Computed values

When Co3PtNi2 [I41/amd, no. 141] (+1.2% (001) biaxial strain) is calculated with PBEsol, the strain component in the direction normal to (001) is -1.403 %. When Zr5S4 [I4/m, no. 87] (-0.75% (001) biaxial strain) is calculated with r2SCAN, the strain component in the direction normal to (001) is 0.541 %. We ran r2SCAN on Ag3CuS2 [I41/a, no. 88] (+1.6% (001) biaxial strain) and found that its strain component in the direction normal to (001) is -1.513 %. When Pd7PbP2 [I4/mmm, no. 139] (-1.2% (001) biaxial strain) is calculated with r2SCAN, the strain component in the direction normal to (001) is 1.226 %.